First-principles data

Crystal  Space group  Case  Functional  Formation enthalpy [eV/atom]
tetragonal ZnPd3Sc4  No. 123  -  r²SCAN  -0.8
MgTi0.5Ge0.5O3  R-3  random alloy  r²SCAN  -2.8
triclinic Ti2PdS6  No. 2  -  r2SCAN+rVV10  -1.0
monoclinic NiTeF2  No. 13  -  r2SCAN+rVV10  -1.5
rhombohedral Ta3Mg5N8  No. 166  -  r²SCAN  -1.3
AgGa0.35In0.65Te2  No. 122  statistically disordered mixed crystal  r2SCAN+rVV10  -0.3
Sr4Fe4O11  Cmmm  -  r2SCAN+U  -2.3
Ag0.5Cu0.5InTe2  No. 122  statistically disordered mixed crystal  r2SCAN+rVV10  -0.3
cubic Mn2ZnTe4  No. 227  -  r2SCAN+rVV10  -0.5
Bi6Sb2Te9  No. 166  statistically disordered mixed crystal  r2SCAN+rVV10  -0.2
orthorhombic Pd9Zr5P7  No. 38  -  r²SCAN  -1.0
V0.625Ge0.375O2  P42/mnm  random alloy  r2SCAN+U  -2.3